Calculated properties

A Ga atom (with a share of the trapped electrons; neighbours O at 1.84, 1.88 and 1.98 Å; nearest metal In at 2.65 Å; 2.17 Å from the defect) at an O vacancy holding one H (charge -1; as H on metal; the missing O was bonded to 3 In and 1 Ga; nearest metals Ga at 2.0 Å, Ga at 2.2 Å, In at 2.3 Å, In at 2.3 Å and In at 2.9 Å) in amorphous InGaZnO4 was studied in HSE06 ΔSCF on r²SCAN geometries (remark: not checked against measurements; a learned potential made the glass; metals trap two of the electrons, and in HSE06 such forms are almost never as stable as charge +1; includes a lasting rearrangement of the glass; without the cell's charged background, about 0.2 eV higher per unit of positive charge), where its Ga 2p core-level binding energy shift relative to the Ga average in the defect-free film equals -0.04 eV.
Within HSE06 ΔSCF on r²SCAN geometries, a Ga atom (neighbours O at 1.85, 1.85 and 1.86 Å; H at 1.57 Å; nearest metal Ga at 3.06 Å; 1.57 Å from the defect) at an O vacancy holding one H (charge +1; as H on metal; the missing O was bonded to 4 Ga; nearest metals Ga at 1.8 Å, Ga at 2.1 Å, Ga at 2.2 Å, Ga at 2.3 Å and Ga at 3.4 Å) in amorphous Ga2O3 (remark: not checked against measurements; a learned potential made the glass; without the cell's charged background, about 0.2 eV higher per unit of positive charge) is found to have a Ga 2p core-level binding energy shift relative to the Ga average in the defect-free film of -0.01 eV.